Computed values

MgV2B6 (space group P6/mmm) by PBEsol → ΔH$_f$ -0.6 eV/atom
orthorhombic CoV$_{11}$ (space group No. 71), +2.4% uniaxial strain along [001], other dimensions held by MEAM (force field) → strain energy 5.225 meV/atom, σ (uniaxial, tension positive) 5.065 GPa